Formula  Method  Result
Σ3(111) grain boundary in Cu with C in hole 1 and O for its roomy atom and its tight atom taken out, in a 6-fold cell  PET-MAD (a learned potential)  segregation energy per defect -0.423 eV; boundary energy -0.0100 J/m²; excess volume 0.744 Å
Se_Si defect coordinated to 2 Ti and 4 Si at site 1 in plane 1 of Si/a-Ti$_{0.50}$Si$_{0.50}$ junction sample 1  r²SCAN (our DFT code, unrelaxed)  segregation energy from the bulk -0.956 eV; shift of the electron barrier -0.0861 eV
a-Ti$_{0.50}$Ge$_{0.50}$/Ge contact sample 1 with interstitial Ga in the film (site 2, neighbors: 1 Ti, 5 Ge)  HSE06+SOC  segregation energy from the bulk 0.316 eV; shift of the electron barrier -0.133 eV
insertion of SiCl(NH$_2$) into the H$_3$Si–I bond  CCSD(T) at the basis limit  binding energy of the complex 11.43 kJ/mol; insertion barrier 50.18 kJ/mol; reaction energy -127.70 kJ/mol
P impurity occupying Si site 2 in the amorphous Ti$_{0.50}$Si$_{0.50}$ contact film on Si (sample 23, neighbouring atoms: 5 Ti and 2 Si)  r2SCAN  volume added by the dopant 0.626 Å³; energy left once the dopant is taken out 0.00035 eV; volume change left once the dopant is taken out, in size 0.014 Å³
S substituting for Si at site 9 (6 Ti and 2 Ge neighbors) in the film of an amorphous Ti$_{0.50}$(Si,Ge)0.50 contact to Si$_{0.5}$Ge$_{0.5}$ (wide sample 4)  a tunnelling model on r²SCAN (VASP, relaxed)  log10 of the contact resistivity in Ω cm² -9.00
S for Si in the film (site 2, with 4 Ti and 2 Si as neighbours) at a contact of amorphous Ti0.50Si0.50 on Si, wide sample 3  a tunnelling model on r²SCAN (VASP, unrelaxed)  log10 of the contact resistivity in Ω cm² -9.35
B hopping along O-Si⁴⁺-O in amorphous SiO2, model B (around 112: Si-O-Si 145° and 138°) at +8.0% strain  PET-MAD (a learned potential)  energy change in the hop -1.17 eV; migration barrier 3.95 eV
In-doped a-Ti$_{0.33}$Si$_{0.67}$/Si contact (sample 3, dopant on Si site 1 in plane 2, with 4 Si neighbors)  r²SCAN (VASP, relaxed)  segregation energy from the bulk -0.688 eV; shift of the electron barrier 0.110 eV; volume added by the dopant 0.678 Å³
As impurity occupying Si site 13 in the amorphous Ti$_{0.50}$Si$_{0.50}$ contact film on Si (sample 6, neighbouring atoms: 6 Ti and 2 Si)  HSE06+SOC  segregation energy from the bulk -0.783 eV; shift of the electron barrier -0.00137 eV
oxygen on V(110) at -1% strain  r²SCAN (our DFT code)  O adsorption energy at 1/4 ML -5.51 eV; O adsorption energy from 1/4 to 1/2 ML -4.79 eV; O adsorption energy from 1/2 to 1 ML -3.70 eV; change in work function at 1/4 ML -0.26 eV; upright O vibration at 1/4 ML 525 cm⁻¹
Al substituting for Ge in plane 3 at the interface of amorphous Ti$_{0.33}$(Si,Ge)0.67 on Si$_{0.5}$Ge$_{0.5}$ (site 4, with 1 Ti, 1 Ge and 3 Si neighbors, sample 4)  a tunnelling model on HSE06+SOC  log10 of the contact resistivity in Ω cm² -9.17
Cu Σ7(111) twist grain boundary with O at interstitial site 1  LDA (SIESTA, unrelaxed, minimal basis)  specific resistance 0.3305 fΩ m²
P migration along O-Si⁴⁺-O at the Si(110)/SiO$_2$ interface under +4.0% strain (model C, around site 23, Si-O-Si angles 140° and 130°)  PET-MAD (a learned potential)  formation energy relative to the atom in crystalline Si 3.66 eV; energy change in the hop -0.0908 eV
B for Si in plane 3 (site 1, with 4 Si as neighbours) at a contact of amorphous Ti0.50Si0.50 on Si, sample 21  a tunnelling model on HSE06+SOC  log10 of the contact resistivity in Ω cm² -9.31
Σ5(100) twist grain boundary in Cu with substitutional S at the expanded site  PET-MAD (a learned potential)  segregation energy per defect -0.203 eV; boundary energy 0.719 J/m²; excess volume 0.797 Å